We ran ωB97M-V/SMD//B3LYP-D4 on aqueous Si-O scission with the H₃PO₄/H₃O⁺ pair as the etchant (Si(OH)₃-OSiH₃ cluster for SiO₂) (3 additional explicit water molecules, 1 M preassociated etchant, alternative associative pathway, not the lowest path found) (remark: this method missed its lab check) and found that its Gibbs energy barrier at 25 °C (largest rise from the reactants or any minimum reached first) is 80.2 kJ/mol.
We ran ωB97M-V/C-PCM//B3LYP-D4 on the SiH-Si bond at a vertex of a ten-atom silicon cage with H caps, as on Si(111), under aqueous H₂O₂/HF oxidation (3 extra explicit H2O, preassociated etchant at 1 mol/L, concerted oxidation) (remark: this method missed its lab check) and found that its Gibbs energy barrier at 25 °C (largest rise from the reactants or any minimum reached first) is 146.5 kJ/mol and its log10 of the Eyring rate per bond in s⁻¹ (25 °C, 1 mol/L of preassociated etchant) is -12.9.
When Si-O cleavage by aqueous HF/HCl in a Si(OSiH₃)₂(OH)-OH cluster representing SiO₂ (extra explicit H2O: 3, etchant: 1 mol/L, preassociated, mechanism: associative) is calculated with ωB97M-V/SMD//B3LYP-D4 (remark: this method missed its lab check), the Gibbs energy barrier at 25 °C (largest rise from the reactants or any minimum reached first) is 57.4 kJ/mol and the log10 of the Eyring rate per bond in s⁻¹ (25 °C, 1 mol/L of preassociated etchant) is 2.7.
We ran DLPNO-CCSD(T)/CBS//B3LYP-D4 plus ωB97M-V/SMD solvation on the aqueous oxidation of the Si-B bond of SiH2(OH)-BH3⁻ (a cluster model of boron-doped silicon) by H2O2 (3 addl. explicit H2O, 1 M etchant, alt. path (not lowest found), stepwise oxidation) (remark: this method missed its lab check) and found that its Gibbs energy barrier at 25 °C (largest rise from the reactants or any minimum reached first) is 144.7 kJ/mol.